crystal & symmetry & system & method & remark & result \\
\hline
orthorhombic TiCoNi2Al2 & No. 65 & - & DFT-PBEsol & - & atomic volume 12 Å³/atom \\
MnFePdNi & P3m1 & (11-20) surface, 5.1 Å film & DFT-PBEsol & - & workfunction 4.3 eV \\
monoclinic BiSb3SeTe5 & No. 8 & free-standing 2D crystal, 1 layer & r2SCAN+D4 & doubtful: it includes the strain energy of another functional's geometry & formation energy from the elements -0.1 eV/atom \\
rhombohedral CaCuF6 & No. 148 & - & hybrid DFT (HSE06) & - & density of states within about 0.4 eV of the Fermi energy 0.320 states/eV per atom; spin polarisation of the electronic states near the Fermi level 100 %; maximum local spin moment 0.876 μ_B \\
hexagonal Ti6RuAlC4 & No. 187 & V_Ti^{0} (site 3 of 3), 48-atom cell, from the pure elements & r2SCAN+rVV10 & - & formation energy E_f 8.0 eV \\
dhcp FeH(11-20) surface & No. 194 & 3.9 Å film & hybrid DFT (HSE06) & doubtful & workfunction 3.3 eV \\
orthorhombic Y5Pd2Ag & No. 69 & - & optB88-vdW & - & density of states within about 0.4 eV of the Fermi energy 1.139 states/eV per atom \\
hexagonal TiRhGe & No. 194 & - & vdW-DF3-opt1 & - & density of states within about 0.2 eV of the Fermi energy 0.640 states/eV per atom \\
orthorhombic ZrW2MoSe8 & No. 25 & - & GAM & - & computed E_g 0.0 eV \\
CoMg3In & P4/mmm & - & PET-OMat-S (machine-learned potential) & - & maximum zone-centre vibrational frequency of the computational cell 382.0 cm⁻¹ \\
orthorhombic Ca2RhNi3Sb4 & No. 21 & - & DFT (r2SCAN) & - & density of states within about 0.4 eV of the Fermi energy 0.573 states/eV per atom \\
trigonal Nb2MoAlC2 & No. 156 & V_Al^{0} (next to 6 Al and 6 Nb), 48-atom cell, from the pure elements & DFT-PBEsol & doubtful & formation energy E_f 2.8 eV \\
monoclinic Ag3Al & No. 15 & Au_Ag (next to 8 Ag and 4 Al), 1 in 24 & DFT (r2SCAN) & - & density of states within about 0.4 eV of the Fermi energy 0.271 states/eV per atom \\
tetragonal Ta3Nb4Rh(1 1 0) surface & No. 123 & 4.6 Å film & HISS & doubtful: it includes the strain energy of another functional's geometry & surface energy γ 2.6 J/m2 \\
MnP-type NiSi & - & V_Si^{0}, 32-atom cell & DFT (r2SCAN) & - & average outward breathing displacement of the defect's nearest neighbours 0.007 angstrom; displacement d_max of the most displaced host atom 0.109 angstrom \\
CsCl2 & I4/mmm & neutral H interstitial, 30-atom cell & DFT-PBEsol & - & net spin magnetic moment per cell 1 μ_B; maximum local spin moment 0.869 μ_B \\